1. La6ZnBi2 [P-62m]: r2SCAN meta-GGA density of states N(E) averaged over approximately E_F ± 0.2 eV 1.383 states/eV per atom
2. ScAuZnAl [F-43m], (110)-oriented surface, 6.8 Å slab: HSE06 hybrid DFT density of states N(E) averaged over approximately E_F ± 0.2 eV 0.424 states/eV per atom
3. MgHgZnS3 [P3m1], Ag substituting for Hg (site 2 of 2), 1 in 6: vdW-DF2 (remark: doubtful) total magnetic moment per cell 0.456 Bohr magnetons, maximum site-projected spin moment 0.075 Bohr magnetons
4. ordered TiIn0.5Ga0.5 [P4/mmm], (110)-oriented surface, 6.1 Å slab: r²SCAN-L density of states N(E) averaged over approximately E_F ± 0.2 eV 1.260 states/eV per atom
5. In3Bi3Se8 [R-3m]: PET-OMAD-S (machine-learned potential) V/N 30 Å³/atom
6. TaNbVW9 [Imm2]: r²SCAN+SOC V/N 16 Å³/atom
7. SrPtGa3 [Cmcm]: MACE-MPA-0 (machine-learned potential) (remark: without LO-TO splitting) maximum zone-center phonon frequency (no LO-TO splitting) 178 cm^-1
8. AgAuCu2F12 [C2]: SevenNet-l3i5 (machine-learned potential) E_f -1.2 eV/atom
9. TiO [P-62m], Ru substituting for Ti (6-fold site), 1 in 18: HSE06 hybrid DFT (remark: doubtful: the cell isn't fully relaxed) substitution energy 5.0 eV
10. In2PAs [Pmn21], (100) surface, 6.3 Å film: DFT (PBEsol) theoretical E_g 0.5 eV
11. BaZnAl2 [R-3m]: OFR2 (remark: doubtful: it includes the strain energy of another functional's geometry) E_f -0.2 eV/atom
12. Sc8AgGa2 [C2/m]: HSE06 hybrid DFT density of states N(E) averaged over approximately E_F ± 0.4 eV 0.778 states/eV per atom